Calculated properties

the reaction Ni(CH2CHCH2)(Cp)* + O* → Ni(cyclo[CCHCHCHCH])(CH2CHCH2)* + OH* on Ni(111) / harmonic transition-state theory on optB88-vdW//rev-vdW-DF2 (remark: the same calculation in rev-vdW-DF2 missed its lab check on barriers; a lower minimum lies just before the saddle) / log10 of the forward rate constant in s⁻¹ at 200 °C, per site at unit coverages: 3.0 / log10 of the forward rate constant in s⁻¹ at 300 °C, per site at unit coverages: 4.7 / log10 of the forward rate constant in s⁻¹ at 400 °C, per site at unit coverages: 6.0
trigonal Te (space group P3₁21, no. 152), interstitial Cr / r2SCAN+rVV10 / Bader charge of the Cr atom in charge state +2: 0.91 e / Bader charge of the Cr atom in charge state +1: 0.85 e / Bader charge of the Cr atom in charge state 0: 0.83 e
gas-phase dissociative electron attachment e⁻ + Rh(acac)(C2H4)2 → Rh(C2H4)2 + acac⁻, acac: acetylacetonato / ωB97M-V//ωB97X-D3(BJ) (remark: not checked against measurements) / reaction threshold energy from thermochemistry at 0 K: 0.91 eV
2×1 reconstruction of the clean Si(001) surface, reaction Si2Cl6(g) → Si2Cl5* + Cl* (dissociative adsorption; the two halves go to the two atoms of one dimer) at whichever two nearby dimer atoms give the lowest path (bare Si and bare Si), 2.36 nm² surface cell / RPBE//r2SCAN+rVV10 (remark: not checked against measurements) / adsorption energy before reaction (negative if bound): 0.52 eV / reaction energy relative to the separated reactants: -1.40 eV / energy of reaction from isolated reactants to product, at the best site identified: -1.43 eV
InLu₂Ni₂ (space group P4/mbm, no. 127), DFT-r2SCAN optimised crystal structure / HSE06 + Boltzmann transport with a constant mean free path (remark: the same calculation in r2SCAN missed its lab check) / apparent Hall density at T = 295 K based on the magnitude of the average RH: 11.1 ×10²² cm⁻³ / Hall mobility per nm of mean free path at 295 K: 0.282 cm²/Vs
gaseous Ga(OAc), name: (acetato)gallium / binary-encounter-Bethe (BEB) theory on Hartree-Fock orbitals with an ωB97M-V threshold (remark: not checked against measurements) / 10 eV total electron ionisation (EI) cross-section: 0.122 Å² / 12 eV total electron ionisation (EI) cross-section: 0.460 Å² / 15 eV total electron ionisation (EI) cross-section: 1.17 Å² / 20 eV total electron ionisation (EI) cross-section: 2.96 Å² / 30 eV total electron ionisation (EI) cross-section: 5.93 Å² / 50 eV total electron ionisation (EI) cross-section: 8.72 Å²
SiO2 on the polar faces of GaN, Ga atom (bonded to 3 N at 1.87 to 1.89 Å; 2.3 Å from the defect's centre; 1.0 Å into the GaN from the interface at the Ga face (0001) of GaN) at an O vacancy (charge +2; 1.2 Å into the amorphous SiO2 from the interface at the Ga face (0001) of GaN) in a stack / PBEsol ΔSCF on HSE06 geometries (remark: atoms' shifts narrowly missed their lab check; one small model of the interface; atoms move off their sites) / Ga 2p CLS vs. the same atom with the defect absent: 1.54 eV / initial-state part of the defect-induced Ga 2p BE shift (same atom, with vs. without the defect): 1.90 eV / contribution of final-state screening to the gallium 2p XPS shift compared with the same atom without the defect: -0.36 eV
hydrogen interstitial defect in amorphous In-Ga-Zn oxide of metal composition In:Ga:Zn = 3:2:1, mean across samples / r2SCAN + transition-state theory (remark: a learned potential made the glass; the activation energy is too high, to judge by measurements) / effective activation energy of defect diffusion, charge state +1, 100 to 400 °C: 1.13 eV